r2SCAN+rVV10 run on OH-terminated α-cristobalite SiO₂(101) with 4.9 single Si-OH groups per nm², band of the O-H stretch of hydrogen-bonded OH bonded to Si (the higher in wavenumber of 2 such; one mode per cell) at the reacting site after the step Hf-O-H* + ZnEt2 → Hf-O-ZnEt* + C2H6 (earlier: HfCl4 binds at O-H and loses Cl as HCl, then H2O replaces the grafted group's Cl with OH, releasing HCl (three times)), slab model with a cell area of 1.6 nm² (remark: the product may have lower forms) finished: mean length of the bonds involved in the stretch = 0.977 Å, longitudinal Cartesian force constant between the bonded atoms = 42.7 eV/Å², hydrogen-bonded H···O separation = 1.93 Å
rev-vdW-DF2 run on a-InGaZnO₄ (6.9 OH/nm²), band of the antisymmetric Mo-O stretch of O bonded to Ga and Mo (mixed with the Ga-O stretch of O bonded to Ga and Mo; one mode per cell) at the reacting site after the step O-H* + O-MoO2Cl* → (O)2MoO2* + HCl (earlier: MoO2Cl2 binds at O-H and loses Cl as HCl), slab model with a cell area of 1.2 nm² (remark: one small patch, and a learned potential made the glass; the product may have lower forms) finished: mean length of the bonds involved in the stretch = 1.859 Å
DFT (PBEsol) run on β-Si₃N₄(0001) surface terminated with 6.0 NH₂ and 6.0 NH per nm², band of the symmetric N-H stretch of weakly hydrogen-bonded NH2 bonded to Si (2 modes per cell) at the reacting site after the step N-H* + HfBr4 → N-HfBr3* + HBr, slab model with a cell area of 1.5 nm² (remark: the product may have lower forms) finished: mean length of the bonds involved in the stretch = 1.026 Å